Simulation summary

PBE0, of the electrons alone, at long wavelengths run on BaSr2O3 in P-3m1 finished: linear birefringence = 0.002, refraction index = 1.866
r2SCANh, of the electrons alone, at long wavelengths run on chalcopyrite MgSiAs2 finished: linear birefringence = 0.064, refraction index = 2.873
r2SCANh, of the electrons alone, at long wavelengths run on RbN3 in P4/mmm, #123 finished: linear birefringence = 0.370, refraction index = 1.533
HSE06, on the structure from r2SCAN+U, of the electrons alone, at long wavelengths run on CuNiMnO4 in Imma, #74 finished: linear birefringence = 0.453, refraction index = 2.429